## gas-phase dissociative electron attachment e⁻ + CoCp(NCMe) → CoCp⁻ + MeCN, NCMe: acetonitrile
PBE0-D3(BJ)//ωB97X-D3(BJ) results
remark: not checked against measurements; a ground state's spin is unsure; a structure keeps a stray imaginary mode
thermochemical onset at 0 K: 0.76 eV

## substitutional Bi on the Zr site in amorphous ZrB2, averaged over the different sites
r²SCAN results
remark: a learned potential made the glass
electrons lost by Bi according to Bader charge analysis: 0.26 e
volume of the Bader basin of Bi: 21.1 Å³
magnetic moment per Bi atom: 0 μB
distance from Bi to its nearest neighbor: 2.48 Å

## Br-doped Cu Σ5 (310)[001] symmetric tilt grain boundary (fcc), areal solute density 1/0.81 nm⁻²
r²SCAN results
remark: only its sign was checked against measurements
solute-induced change in the work of separation per solute atom in the Rice-Wang model, solute staying where cleavage leaves it (negative = embrittling): -3.21 eV
change in work of separation per unit area (solute left in its as-cleaved position): -0.64 J/m²

## reactant complex of the gas-phase protolysis SiH2(N(CH3)2)(OH) + H2O → SiH(N(CH3)2)(OH)2 + H2, calculated as a singlet
ωB97X-D3(BJ) results
H–H distance (bond formed in the reaction): 3.14 Å
H–H Mayer bond order (bond formed in the reaction): 0.00

## an O vacancy with added 2 H near the interface of amorphous HfO2 on amorphous SiO2, 1.5 Å into the amorphous SiO2 from interface 1
HSE results
remark: one site in one model; the passivant doesn't stay bonded at the defect; its depth differs with its charge
net spin polarization N↑ − N↓ in charge state +4: 0.00 μB

## non-crystalline Si2N2O with functional groups at areal densities of 1.7 nm⁻² (NH2), 3.4 nm⁻² (OH) and 3.4 nm⁻² (NH), etch step (*NH)2(*O)SiF + HF(g) → (*NH)2SiF2 + *OH (HF breaking the Si-O back bond, with a neighbouring group of the surface as the proton's relay), reactant geometry at the Si center: r(Si-F) = 1.59 Å, r(Si-O) = 1.64 Å, r(Si-N) = 1.69, 1.71 Å, the 1.64 Å bond dissociates, in-plane cell area 1.18 nm²
RPBE//r²SCAN+rVV10 results
remark: not checked against measurements; one patch of a glass that a learned potential made; one site of one small amorphous model; the surface is metastable, as it has a lower form
energy of adsorption before reaction (negative = favourable): -0.57 eV
reaction energy from separated reactants to product at the most favorable site found: -0.55 eV

## dissociation of adsorbed CHCHCC into adsorbed C2H2 and C2 on Si/Ti-terminated C54-TiSi2(131) (axis setting a < b < c)
RPBE//rev-vdW-DF2 results
remark: not checked against measurements
surface reaction energy ΔE, each adsorbate in its own cell: 0.06 eV

## monoclinic As2Se3 (P21/c), K on As's site, on the 4e site with 3 Se neighbours at a mean 2.42 Å
HSE results
distance between K and its nearest neighbor Se in the 0 charge state: 3.15 Å
K displacement from the ideal lattice site, charge state 0: 1.07 Å
distance between K and its nearest neighbor Se in the -2 charge state: 3.10 Å
K displacement from the ideal lattice site, charge state -2: 0.82 Å

## Si-Si bond cleavage in Si(SiH3)(OH)2-SiH3 (a cluster model of silicon) by OH⁻ in aqueous solution, 2 additional explicit H₂O, etchant at 1 mol L⁻¹, associative reaction path
LC-ωPBE-D3(BJ)/SMD//B3LYP-D4 results
remark: this method missed its lab check; the change with temperature is unreliable
log₁₀(k_TST/s⁻¹) per bond (80 °C, [etchant] = 1 M): 5.9

## an extra Ir atom in hydrogenated amorphous silicon, with 10% H, charge 0, mean over cells
r²SCAN+rVV10 on r²SCAN geometries results
remark: not checked against measurements; a learned potential made the glass; a lower path may be missing; a saddle is unconfirmed
activation barrier for moving 10 Å from the ground-state site: 2.31 eV

## gas-phase protolysis Sc(Me-amd)Cp2 + HCl → ScCp2Cl + HMe-amd, HMe-amd: N,N'-dimethylacetamidine, Me-amd: N,N'-dimethylacetamidinate
ωB97X-D3(BJ) results
reaction entropy ΔSr (298 K, 1 bar): 42.4 J/(mol K)
zero-point vibrational energy contribution to the heat of reaction: 15.5 kJ mol⁻¹

## tetragonal molybdenum disilicide (#139), decohesion at a (001) layer of antimony atoms substituting for silicon, C11b structure, 2.44 Sb per nm² or 1 per 4 primitive cells of the plane, neutral cell, cut between atomic planes 1.33 Å apart, with Si outermost on both sides, with Sb in the crystal before cleaving
r²SCAN results
QTAIM atomic charge q(Sb): -0.02 e
minimum Sb-Mo distance: 2.677 Å
sheet-normal dilatation: 0.09 Å

## cubic silver (#225), one carbon atom captured by a single vacancy
r²SCAN+rVV10 on rescaled r²SCAN geometries results
remark: not checked against measurements; a site further from the vacancy may bind it more
base-10 logarithm of the number of vacancies per host atom needed to bind half of the carbon atoms at 100 °C: -1.5
base-10 logarithm of the number of vacancies per host atom needed to bind half of the carbon atoms at 400 °C: -1.2
base-10 logarithm of the number of vacancies per host atom needed to bind half of the carbon atoms at 800 °C: -1.1

## the reaction MoOCl3* → MoOCl2* + Cl* on Mo(110) precovered with 14.3 Al per nm², 1.12 nm² cell
optB88-vdW//rev-vdW-DF2 results
remark: the same calculation in rev-vdW-DF2 missed its lab check on clean surfaces' barriers; it may split as it lands
transition-state energy relative to the adsorbed reactant: 0.08 eV

## gaseous InH2(NHMe), name: dihydrido(methylamido)indium
G0W0@ωB97X-D3(BJ)//ωB97X-D3(BJ) results
remark: not checked against measurements
BE of occupied level 2 (levels counted from the highest, degeneracies grouped): 10.8 eV
BE of occupied level 3 (levels counted from the highest, degeneracies grouped): 11.1 eV
BE of occupied level 4 (levels counted from the highest, degeneracies grouped): 13.5 eV
BE of occupied level 5 (levels counted from the highest, degeneracies grouped): 14.6 eV
BE of occupied level 6 (levels counted from the highest, degeneracies grouped): 14.6 eV
BE of occupied level 7 (levels counted from the highest, degeneracies grouped): 15.9 eV

## a-InGaZnO4 (6.9 OH/nm²), O atom (in C6H19N3OTa; bonded to H and Ta) of the adsorbed product of the step O-Ta(NMe2)4* + H2O → O-Ta(NMe2)3(OH)* + HNMe2 (earlier: Ta(NMe2)5 binds at O-H and loses NMe2 as HNMe2), θ = 0.86 nm⁻²
r²SCAN ΔSCF on r²SCAN+rVV10 geometries results
remark: not checked against measurements; one small patch, and a learned potential made the glass; the surface is metastable, as it has a lower form; the product may have lower forms
ΔBE(O 1s) vs. gas-phase H2O (reference O bonded to 2 H): -3.64 eV
initial-state part of BE(O 1s) − BE(1s of O bonded to 2 H in H2O gas): -0.46 eV
screening contribution to the O 1s binding energy shift with respect to O bound to 2 H atoms in gaseous H2O: -3.18 eV

## In-Ga-O in the amorphous phase (In:Ga at. ratio 3:1), In atom (bonded to 6 O; 3.84 Å from the defect) at interstitial H (charge +1; as a hydroxyl; nearest metals Ga at 2.5 Å, In at 2.6 Å, In at 2.9 Å, In at 3.0 Å and In at 3.1 Å)
LAK on r²SCAN geometries results
remark: such values missed their lab check, which had only other elements; a learned potential made the glass
indium-115 quadrupolar coupling C_Q: 227 MHz

## wurtzite Al0.75Sc0.25N with Hf on 6.25% of the cation sites and compensating vacancies on 2.08% of the cation sites, (0001) film at -1% biaxial strain, one quasi-random Al32Sc12Hf3N48 cell, uniform polarization reversal through the layered hexagonal structure
r²SCAN results
remark: not checked against measurements
energy barrier for polarization reversal: 264.7 meV per formula unit
reaction energy of polarization switching, E_final − E_initial, without dopant rearrangement: 9.1 meV per formula unit
Ps along c (ΔP/2): 109.2 μC cm⁻²

## CCHCHCHCHC* → CCHCHCHCC* + H* on Ir(111) precovered with 3.9 N/nm², lateral cell area: 1.03 nm²
harmonic transition-state theory on rev-vdW-DF2 results
remark: this method missed its lab check on clean surfaces' barriers
log10 of the reverse rate constant in s⁻¹ at 300 °C, per site at unit coverages: 3.4

## hexagonal gallium nitride, O–In defect pair (O_N–In_Ga), q = +1
r²SCAN results
remark: such values missed their lab check, which had only other elements
Ga 2p binding-energy shift from the defect-free crystal in the initial-state approximation (average of 3 atoms 2.5 Å from the defect center): 0.81 eV

## decomposition of adsorbed CCN to adsorbed CN and adsorbed atomic carbon on Ni/Si-terminated NiSi(111)
RPBE//rev-vdW-DF2 results
remark: not checked against measurements; the surface itself rearranges
surface reaction energy ΔE, each adsorbate in its own cell: 0.56 eV

## N vacancy close to the GaN(0001)/HfO2 interface, 6.2 Å into the GaN from interface 2, the N face, (000-1), of GaN against HfO2, total charge +2, reaction: H in the N vacancy → the vacancy + H on a nearby anion
r²SCAN results
remark: one path at one site in one model; an end point may not be fully relaxed; a higher saddle may be missing; the products have a lower arrangement; only H's modes are counted; not checked against measurements
zero-point energy contribution to the forward reaction barrier for hydrogen (¹H): -0.004 eV
ΔZPE of the forward barrier for D: -0.003 eV
zero-point energy correction to the reverse barrier for hydrogen: -0.174 eV
zero-point energy correction to the reverse barrier for deuterium: -0.123 eV
ΔE_ZPE (reaction, H): 0.170 eV
zero-point vibrational energy (ZPVE) correction to the energy of reaction, deuterium case: 0.120 eV

## In-Ga-O in the amorphous phase (In:Ga at. ratio 2:1), 48 In atoms, melt-quench model no. 3, without defects
r²SCAN results
remark: such values missed their lab check, which had only other elements; a learned potential made the glass
¹¹⁵In C_Q magnitude averaged over all sites: 190 MHz
mean absolute ¹¹⁵In quadrupolar coupling constant C_Q over the 17 sites coordinated by 5 O atoms: 226 MHz
mean absolute ¹¹⁵In quadrupolar coupling constant C_Q over the 30 sites coordinated by 6 O atoms: 171 MHz

## glassy Ga2O3, Ga atom (bonded to 5 O; 3.52 Å from the defect) at interstitial H (charge -1; as H on metal; nearest metals Ga at 1.6 Å, Ga at 2.3 Å, Ga at 3.0 Å, Ga at 3.1 Å and Ga at 3.2 Å)
r²SCAN results
remark: not checked against measurements; a learned potential made the glass; usually not the lowest form at this charge; without the cell's charged background, about 0.2 eV higher per unit of positive charge; with the core hole its sign may differ
Ga 1s BE shift (initial state only) vs. mean Ga BE of the defect-free film: 0.08 eV
defect-induced initial-state shift in the Ga 1s binding energy of the same atom: 0.00 eV